| Formula | System | Method | Remark | Shortest bond from adsorbate Si to surface Ni [Å] | Shortest bond from adsorbate H to surface Ni [Å] | Shortest bond from adsorbate I to surface Ni [Å] | Longest Si-H bond length within the adsorbate [Å] | Si-I bond length within the adsorbate [Å] |
|---|---|---|---|---|---|---|---|---|
| SiH₂I on δ-Ni₂Si(100) in the b < a < c setting, Ni-terminated, precovered with PF₃ (2.9 nm⁻²) | 1.05 nm² cell | rev-vdW-DF2 | the layer rearranges into a higher form than its reference, and a lower one may exist | 2.23 | 1.62 | 2.65 | 1.68 | 2.68 |